DFT results

Compound & Space group & Case & Theory & Result \\
\hline
GeNb2O6 & Cc, No. 9 & T/K = 600 & r²SCAN & cutoff frequency for 50% of the phonon heat transport 58 cm^-1; cutoff frequency for 90% of the phonon heat transport 261 cm^-1 \\
KMoO6As & Pnma, No. 62 & T/K = 300 & r²SCAN & κ_lat (a axis) 1.5 W/m-K; lattice thermal conductivity along the b axis 2.5 W/m-K; c-axis lattice thermal conductivity 1.0 W/m-K \\
Li2CaGeO4 (lithium calcium germanate) & I-42m, No. 121 & - & r²SCAN & electron Fröhlich coupling constant 2.13; stabilisation energy of the electron polaron 152 meV; conduction-band polaron mass 0.74 mₑ; valence-band Fröhlich constant 4.95; polaronic binding energy of a hole 368 meV; polaronic hole mass 9.9 mₑ \\
BiFeO3 (BFO) & R3m, No. 160 & - & PBEsol+U & highest piezoelectric harvester figure of merit 103 GPa \\